Calculations on a (112̄0) slab of BrCuO₂ (thickness ≈ 9 Å, indices referred to the ordered cell, Co substituted for the outermost Cu) with DFT-HSE06 yield a net spin moment of 0.34 μ_B/atom.

Calculations on KNaO₅SmTa in P4/nmm with DFT-PBEsol yield a net spin moment of 0.56 μ_B/atom.

Calculations on AuFe₂Pt in P4/mmm with DFT-HSE06 yield a net spin moment of 1.70 μ_B/atom.

With HSEsol, we obtain for a (010)-oriented CrLaS₃ surface in Pnma (film thickness 7.5 Å) a net spin moment of 0.60 μ_B/atom.

With vdW-DF-C09, we obtain for AgCuF₆ in R3̄ (remark: doubtful: a missing or small moment may come from starting with too little spin, or none) a net spin moment of 0.00 μ_B/atom.

Calculations on Rb2NiCl5 in I4mm with PBEsol+SOC yield a net spin moment of 0.12 μ_B/atom.

Calculations on Cl₆Cu₂Mo in R3 with vdW-DF2 yield a net spin moment of 0.22 μ_B/atom.

With HISS, we obtain for a (100)-oriented Ag₂NiO₂Se₂Sr₂ surface in I4/mmm (film thickness 5.9 Å) a net spin moment of 0.22 μ_B/atom.

Calculations on the (110) surface of wolframite-type FeMoO4 in P2/c (7.1 Å film) with DFT-HSE06 (remark: doubtful: the run may have ended in a false, metastable or unconverged electronic or spin state) yield a net spin moment of 0.50 μ_B/atom.

Calculations on a (100)-oriented AsFe₂Ni surface in I4̄ (film thickness 9.1 Å) with DFT-r2SCAN yield a net spin moment of 1.41 μ_B/atom.

With DFT-HSE06, we obtain for the (110) surface of Sn2MnTe4 in C2/m (11.7 Å film) a net spin moment of 0.56 μ_B/atom.

Calculations on the (110) surface of ScIrCoIn in F-43m (4.4 Å film) with r²SCAN+rVV10 yield a net spin moment of 0.35 μ_B/atom.

Calculations on the (11-20) surface of Ru2CoNi3 in P3m1 (5.2 Å film) with DFT-HSE06 (remark: doubtful: the cells may be in different spin or electronic states, so their differences needn't come from the stated change) yield a net spin moment of 1.26 μ_B/atom.

Calculations on a (112̄0)-oriented Co₃Cu surface in R3̄m (film thickness 7.4 Å) with r²SCAN+rVV10 yield a net spin moment of 1.39 μ_B/atom.

With DFT-PBEsol, we obtain for a (110)-oriented Co₄Ni surface in I4/m (film thickness 3.9 Å) a net spin moment of 1.59 μ_B/atom.

Calculations on a (010)-oriented Fe₂Pd₅Pt₂ surface in C2/m (film thickness 7.6 Å) with DFT-r2SCAN yield a net spin moment of 1.02 μ_B/atom.